Nb₆VPt [No. 139]; GGA-PBEsol; minimum optical phonon frequency ω_min at the Γ point (imaginary modes negative): 108.6 1/cm
HgSnS [No. 156]; PET-OMAD-S (machine-learned potential); minimum optical phonon frequency ω_min at the Γ point (imaginary modes negative): 71.56 1/cm
AgCu [No. 123]; GGA-PBEsol; minimum optical phonon frequency ω_min at the Γ point (imaginary modes negative): 45.96 1/cm
Ca₄Zn₃In [No. 139]; GGA-PBEsol; minimum optical phonon frequency ω_min at the Γ point (imaginary modes negative): 50.60 1/cm
TaNb₂Co₉ [No. 166]; r²SCAN; minimum optical phonon frequency ω_min at the Γ point (imaginary modes negative): 114.2 1/cm
Zr₂ZnAl [No. 38]; GGA-PBEsol; minimum optical phonon frequency ω_min at the Γ point (imaginary modes negative): 117.5 1/cm
SrInAlTe₄ [No. 125]; PET-OMat-S (machine-learned potential); minimum optical phonon frequency ω_min at the Γ point (imaginary modes negative): 39.44 1/cm
AuGaSe2 [P42/m]; GGA-PBEsol; minimum optical phonon frequency ω_min at the Γ point (imaginary modes negative): 41.60 1/cm
Ni₂CuAl₄ [No. 166]; GGA-PBEsol; minimum optical phonon frequency ω_min at the Γ point (imaginary modes negative): 124.7 1/cm
Ru₂CoAg [No. 156]; r²SCAN; minimum optical phonon frequency ω_min at the Γ point (imaginary modes negative): 64.79 1/cm
Ti₄TaAl₅ [No. 10]; PET-OMat-S (machine-learned potential); minimum optical phonon frequency ω_min at the Γ point (imaginary modes negative): 86.13 1/cm
Y₂ScZr₃N₆ [No. 12]; GGA-PBEsol; minimum optical phonon frequency ω_min at the Γ point (imaginary modes negative): 168.2 1/cm